Hf4InSn [P4/mcc], Zr substituting for Hf, 1 in 16 / DFT (PBEsol) / substitution energy: -0.2 eV
distorted 1T-NbTe₂, point defect Cd_{Nb} (site 2 of 2), substituted fraction x = 1/9 / HSE12s / density of states within about 0.4 eV of the Fermi level: 0.385 states/eV per atom
cubic CaMg₃F₈ [Pm-3m] / DFT-LDA / mean electron mass: 0.50 electron masses
monoclinic Ba₂UCu₂Se₅ [C2/m], point defect P_{Se} (site 3 of 3), substituted fraction x = 1/15 / DFT (PBEsol) / lattice constant a: 13.96 Å / lattice constant b: 4.144 Å / lattice constant c: 9.538 Å / mean distance from the doped site to its 2 nearest neighbours: 2.230 Å / change in volume per atom: -0.349 %
tetragonal NbMo₅Pt₂ [P-4m2] / RPA@r2SCAN / energy of formation: -0.2 eV per atom
hexagonal CoNi₇ [P-6m2], point defect V_{Ni}⁰ (site 2 of 3), simulation box of 24 atoms / HSE06 hybrid DFT (remark: doubtful: the run may have ended in a false, metastable or unconverged electronic or spin state) / density of states within about 0.4 eV of the Fermi level: 0.285 states/eV per atom / spin polarisation near the Fermi level: -31.63 % / net spin moment of the cell: 22.86 μB / largest spin moment on one atom: 2.256 μB
TaCo2B4 [Immm], (001) surface, 6.2 Å film / v2-sregTM / work function: 5.1 eV
orthorhombic Hf₃MoC₃N [Amm2] / WC / density of states within about 0.4 eV of the Fermi level: 0.328 states/eV per atom
4Hc-TaSe₂ / rVV10 / density of states within about 0.4 eV of the Fermi level: 0.689 states/eV per atom
monoclinic V₉Ir [C2/m], (100) slab, 12.0 Å thick / r2SCAN+SOC / density of states within about 0.2 eV of the Fermi level: 1.273 states/eV per atom
TiSn3NbS10 [P3m1], neutral Sn vacancy (site 1 of 3), 45-atom cell / r2SCAN+D3(BJ) / mean outward shift of the defect site's first shell of neighbours: -0.029 Å / largest shift of a host atom: 0.093 Å
monoclinic HfTi₂Ru₆Fe₃C₃ [C2/m] / DFT (PBEsol) / theoretical band gap: 0.0 eV
monoclinic In₂Te [C2/m], (001) slab, 12.4 Å thick / HSE06 hybrid DFT / density of states within about 0.2 eV of the Fermi level: 0.182 states/eV per atom
tetragonal Ti₄NbCN₄ [I4/mmm] / HSE06 hybrid DFT / theoretical band gap: 0.0 eV
Nb5V [C2/m] / PET-OMAD-S (machine-learned potential) / volume: 17 Å³ per atom
cubic Li₃NbO₄ [I-43m], point defect Mn_{Li}, substituted fraction x = 1/12 / DFT (PBEsol) / net spin moment of the cell: 4 μB / largest spin moment on one atom: 3.784 μB
CaHf4S8 [R-3m], neutral Hf vacancy (site 2 of 2), 26-atom cell / r2SCAN meta-GGA / density of states within about 0.4 eV of the Fermi level: 0.349 states/eV per atom
tetragonal Ta₃WMo₂ [P4/mmm], (101) slab, 9.1 Å thick / HISS / theoretical band gap: 0.0 eV
BaLaCo2O5 [P4/mmm] / r2SCAN+rVV10 / density of states within about 0.4 eV of the Fermi level: 0.519 states/eV per atom / spin polarisation near the Fermi level: -70.76 % / largest spin moment on one atom: 2.398 μB
monoclinic Hf₃S₄Te₂ [C2/m], point defect Bi_{Hf} (5-fold site), substituted fraction x = 1/9 / r2SCAN+D3(BJ) / lattice constant a: 14.96 Å / lattice constant b: 3.742 Å / lattice constant c: 9.055 Å / mean distance from the doped site to its 5 nearest neighbours: 2.761 Å / change in volume per atom: 1.949 %
monoclinic GeSbTe₃ [C2/m] / HSE06 hybrid DFT / theoretical band gap: 0.0 eV
hexagonal Zr₂AlN [P6₃/mmc] / SCAN+rVV10 / density of states within about 0.4 eV of the Fermi level: 0.368 states/eV per atom
MgVI4, neutral I vacancy (next to 2 Mg and 1 V) in a sheet, 36-atom cell / r2SCAN meta-GGA / net spin moment of the cell: 19 μB / largest spin moment on one atom: 3.115 μB
ThCr2Si2-type BaRu₂As₂ / r2SCAN meta-GGA / energy of formation: -0.8 eV per atom